Computed values

BaNbMnAs2(1 0 0) (I-4m2) (8.0 Å thin film) was studied in DFT (PBE) (remark: doubtful), where its electronic density of states near the Fermi level (within about 0.2 eV) equals 0.410 states/eV per atom and its spin polarisation of the electronic states near the Fermi level equals -58.98 %.